Simulation summary

LAK on r2SCAN geometries predicts that a Ga atom (bonded to 4 O; 3.48 Å from the defect) at interstitial H (charge -1; as H on metal; nearest metals Ga at 1.5 Å, Zn at 2.5 Å, In at 2.6 Å, Zn at 2.9 Å and In at 3.3 Å) in amorphous InGaZnO₄ quenched at 270 K/ps (remark: such values missed their lab check; a learned potential made the glass; usually not the lowest form at this charge) has a quadrupole interaction constant C_Q of the ⁷¹Ga nucleus of -15.6 MHz.
r2SCAN-D4//ωB97X-D3(BJ) predicts that the ionizing collision of an electron with a free TaH₂Cl₂ molecule producing TaHCl₂ + H⁺ + 2e (remark: not checked against measurements) has a thermodynamic energy threshold E_thr at 0 K of 16.55 eV.
HISS predicts that Nb on Si's site in β-Si3N4 [P63/m] (net spin 0 μB at charge +1 and 1 μB at charge 0) (remark: such values missed their lab check) has a Franck–Condon relaxation energy in charge state +1 after a vertical transition from charge state 0 of 0.78 eV, a SHR in charge state +1, from the geometry of charge state 0 of 11, an effective vibrational quantum ħΩ at charge +1 along the generalized coordinate Q between charge states +1 and 0 of 59 meV, a Franck–Condon relaxation energy in charge state 0 after a vertical transition from charge state +1 of 0.77 eV, a SHR in charge state 0, from the geometry of charge state +1 of 12 and an effective vibrational quantum ħΩ at charge 0 along the generalized coordinate Q between charge states +1 and 0 of 57 meV.
ωB97M-V//ωB97X-D3(BJ) gives an intermediate of the gas-phase ligand exchange NbCl5 + Al(N(CH3)2)3 → Nb(N(CH3)2)Cl4 + Al(N(CH3)2)2Cl (singlet, with both the old and the new bonds) (remark: not checked against measurements) a 298 K enthalpy referenced to the isolated reactants of -147.7 kJ/mol.
harmonic transition-state theory on optB88-vdW//rev-vdW-DF2 predicts that the dissociation of adsorbed CH₃CH(CH₃)OH into adsorbed CH₃CH(CH₂)OH and H on CO-precovered Rh(111) (9.9 CO per nm²) (1.01 nm² cell) (remark: the same calculation in rev-vdW-DF2 missed its lab check on clean surfaces' barriers; any barrier to entering the layer is left out; may be too fast, as any rise to the separated fragments isn't counted) has a log₁₀ of the reaction probability per gas-surface collision at 300 °C, without blocking by the layer of -6.4.
PBEsol ΔSCF on r2SCAN+rVV10 geometries gives an O atom (in C6H20GeHfN3O3; bonded to H and Ge; donating an H bond to N; one of 2 alike) of the adsorbed product of the step Ge-O-H* + Hf(NMe2)4 → Ge-O-Hf(NMe2)3* + HNMe2 (earlier: GeCl4 binds at O-H and loses Cl as HCl, then H2O replaces the grafted group's Cl with OH, releasing HCl (three times)) on α-cristobalite SiO2(101) with 4.9 single silanols per nm² (coverage 0.61 per nm²) (remark: its lab check passed, but had no case like this; the product may have lower forms) a BE(O 1s) relative to E_vac of the surface prior to adsorption (single-line experimental calibration) of 537.16 eV and an EB(O 1s) − EB(substrate O 1s) of -0.78 eV.
r2SCAN+rVV10 gives In_3 cluster on the clean MgO(100) surface (unreacted with the surface) (remark: this method missed its lab check) an energy of the heaped or upright form less the flat-lying form of 0.34 eV.
r2SCAN meta-GGA gives O vacancy near the amorphous ZrO₂/amorphous SiO₂ interface (1.2 Å into the amorphous ZrO2 from interface 1, total charge +2, reaction: H in the O vacancy + H on a nearby anion → the vacancy + H2) (remark: one path at one site in one model; an end point may not be fully relaxed; not checked against measurements) an activation energy of the forward reaction of 0.48 eV, a reverse activation energy of 1.15 eV and a reaction energy, ΔE of -0.67 eV.
r2SCAN+rVV10 predicts that the reaction AsH3(g) → AsH2* + H* (dissociative adsorption) at the two atoms of one dimer (bare Si and bare Si) on clean Si(001)-2×1, with one P atom in the nearest like top site that isn't bonded to the site (2.36 nm² cell) has an As-Si bond length of the newly formed bond in the product of 2.38 angstrom and a H-Si bond length of the newly formed bond in the product of 1.49 angstrom.
DFT-LDA gives Ca-substituted polar orthorhombic ZrO₂ with Ca on 9.38% of cation sites and 4.69% of the O sites vacant to compensate it (stress-free, one quasi-random Zr29Ca3O61 cell, single domain, axis 1 the long one and 3 along the polarization as counted from fluorite) (remark: not checked against measurements; the polar phase is strongly distorted) an e31 of 0.13 C/m², an e32 of -0.77 C/m², an e15 of 0.26 C/m² and an e24 of 0.89 C/m².
LAK on r2SCAN geometries predicts that an O atom (bonded to 2 In and 2 Zn; to 2 In and 1 Zn without the defect; 3.44 Å from the defect) at interstitial H (charge -1; as a hydroxyl; nearest metals In at 2.4 Å, In at 2.5 Å, Ga at 2.6 Å, Zn at 2.7 Å and Zn at 2.8 Å) in amorphous In-Ga-Zn-O (In:Ga:Zn = 3:1:2) (remark: such values missed their lab check; a learned potential made the glass; metals trap two of the electrons, and in HSE06 such forms are almost never as stable as charge +1) has an electric quadrupole coupling constant C_Q of the O-17 nucleus of 2.62 MHz.
r2SCAN+rVV10 gives a gain peak (mostly the O-C stretch of CH3 bonded to O; the lower in wavenumber of 2 such) in the infrared difference spectrum (after less before, reacting groups only, field normal to the surface, 20 cm-1 line width) of the step O-H* + Hf(OMe)4 → O-Hf(OMe)3* + MeOH on surface-hydroxylated α-Al₂O₃(0001) with bridge-bonded OH at an areal density of 15.3 nm⁻² (1.4 nm² cell) (remark: such values missed their lab check in r2SCAN+rVV10; the product may have lower forms) a harmonic wavenumber of 1122 cm^-1.